Q: What does DFT (r2SCAN) give for tetragonal ScTaO4 [I41md]?
A: The shear modulus is 100 GPa and the Young's modulus is 259 GPa.

Q: What does DFT (r2SCAN) give for an orthorhombic LiCu2Te2(001) slab [Pmma] (slab: large)?
A: The adsorption energy of H by r2SCAN is 0.51 eV.

Q: What does an independent-particle absorption spectrum (r²SCAN+U, shifted to HSE06's gap) give for MgFe2O3 [C2/c] (gap: HSE06, wavelength: 589, thickness: 500)?
A: The calculated height of the onset of absorption above the band gap is 1.19 eV, the refractive index at 589 nm is 2.10 and the birefringence at 589 nm is 0.047.
In experiments on MgFe2O3 (phase not stated), the refractive index is 2.12 (at 589 nm).

Q: What does DFT (PBEsol) give for the (112) surface of Y2Pd [Pnma]?
A: The work function is 3.36 eV.

Task: estimate the DFT (PBEsol) result for 2H-CuAlO2 [P63/mmc].
Answer: density 5.13 g/cm³ and energy above competing phases -25 meV/atom
Measurements on CuAlO2 (rhombohedral, R-3m) find a density of 5.104 g/cm³ (X-ray).

Q: What does DFT (r2SCAN) give for a chopinite Mg3(PO4)2(100) slab [P21/c]?
A: The surface energy is 0.66 J/m².

Task: estimate the r²SCAN+rVV10 result for the (01-1) surface of LiMgMnIn13GaAs16 [P1].
Answer: surface energy 0.71 J/m²

Task: estimate the DFT (r2SCAN) result for a tetragonal Sm2FeRh5B2(111) slab [P4/mbm].
Answer: surface energy 1.67 J/m²

Q: What does DFT (r2SCAN) give for trigonal LiB6N4 [P-3m1]?
A: The density is 2.08 g/cm³ and the cohesive energy is 6.17 eV/atom.

Q: What does r²SCAN+U give for Mg3NiO4 [P4/m]?
A: The largest atomic moment is 1.60 μB, the magnetisation is 0.00 T and the lead of parallel spins over the best other order is -68 meV per magnetic atom.

Task: estimate the hybrid DFT (HSE06) result for BiMgSbO6 [P42nm].
Answer: volume 11.8 Å³ per atom

Task: estimate the DFT (r2SCAN) result for cubic Co24Al5 [I-43m].
Answer: density 7.84 g/cm³, energy above competing phases 90 meV/atom, cohesive energy 4.63 eV/atom and states at Fermi level 0.82 per eV per atom

Task: estimate the DFT (r2SCAN) result for rhombohedral CoPd [R-3m].
Answer: bulk modulus 173 GPa

Q: What does r²SCAN+rVV10 give for SiAsSe [P2/m]?
A: The volume is 25.5 Å³ per atom.

Q: What does DFT (r2SCAN) give for an orthorhombic GaCrSiO5(010) slab [Pnma]?
A: The surface energy is 0.93 J/m².

Task: estimate the r²SCAN+U result for a cubic Ba2FeTaO6(110) slab [Fm-3m].
Answer: surface energy 1.23 J/m²

Task: estimate the hybrid DFT (HSE06) result for orthorhombic SrSO4 [P212121].
Answer: formation energy -2.28 eV per atom
In the lab, SrSO4 (Pnma) shows a formation enthalpy of -1453.1 kJ/mol (298 K).

Task: estimate the DFT (r2SCAN) result for hexagonal ErMgAg [P-62m].
Answer: density 7.29 g/cm³, energy above competing phases -30 meV/atom and states at Fermi level 0.74 per eV per atom

Task: estimate the DFT (r2SCAN) result for Li31MnO8SCl15 [P4mm] (remark: the magnetic order is undecided).
Answer: net magnetic moment 0.09 μB per atom

Task: estimate the hybrid DFT (HSE06) result for trigonal Mg2P7Br [P-31m].
Answer: calculated least direct gap 3.13 eV

Q: What does r²SCAN+U give for monoclinic Ni38TeO40 [Cm]?
A: The calculated band gap is 2.44 eV.

Q: What does DFT (r2SCAN) give for hexagonal LaPd7 [P63/mmc]?
A: The bulk modulus is 145 GPa.

Task: estimate the DFT (r2SCAN) result for a tetragonal Cu2Se(001) slab [P43212] (remark: perhaps lowered by a distortion).
Answer: surface energy 0.31 J/m²

Task: estimate the r²SCANh result for monoclinic AgZn7Ta16O48 [C2/m].
Answer: volume 11.5 Å³ per atom